Q: What does hybrid DFT (HSE06) give for monoclinic Sr3Ba3Se2Te4 in C2 (remark: doubtful: it includes the strain energy of another functional's geometry)?
A: The mixing energy relative to Sr3SeTe2 and Ba3SeTe2 in the Immm structure is 12.41 meV atom⁻¹.

Task: estimate the hybrid DFT (HSE06) result for monoclinic SrBa5Se2Te4 in C2/m (remark: doubtful: it includes the strain energy of another functional's geometry).
Answer: mixing energy relative to Sr3SeTe2 and Ba3SeTe2 in the Immm structure 6.869 meV atom⁻¹